With DFT-PBEsol, we obtain for a (10$\bar{1}$0)-oriented surface of La$_2$AsTe (#166) (11.4 Å thick) an E$_{vac}$ − E$_F$ of 3.4 eV. With DFT-HSE06, we obtain for a (001)-oriented surface of RbAgS$_3$ (#15) (14.0 Å thick) a surface energy γ of 0.1 J m⁻². With PET-OMAD-S (machine-learned potential), we obtain for Ba$_2$SH$_2$ (#164) a Hill-averaged shear modulus G$_H$ of 17.50 GPa, a VRH Young's modulus of 45.14 GPa, an elastic modulus C$_{11}$ of 58.53 GPa, an elastic modulus C$_{12}$ of 21.75 GPa, an elastic modulus C$_{13}$ of 26.15 GPa and an elastic modulus C$_{33}$ of 57.21 GPa. Calculations on Ti substituting for Sr in SrSiO3 (Pm-3m) (1 in 8) with DFT-r2SCAN (remark: doubtful) yield a ΔE$_{sub}$ of 3.5 eV.